DFT results

MoLiPO₅ in Pnma (-0.5% biaxial strain in the (100) plane) was studied in DFT (LDA), where its net magnetic moment μ equals 0.21 Bohr magnetons per atom.
Within DFT-PBEsol, CoBa₂HgO₄ in P4/mmm (+0.75% uniaxial strain along [100]) is found to have a net magnetic moment μ of 0.23 Bohr magnetons per atom.
Within DFT (LDA), triclinic WCuO₄ (remark: doubtful) is found to have a net magnetic moment μ of 0.00 Bohr magnetons per atom.
Within DFT-PBEsol, Bi₂MnSe₄ in C2/m (-1.5% biaxial strain in the (001) plane, other dimensions held) is found to have a net magnetic moment μ of 0.71 Bohr magnetons per atom.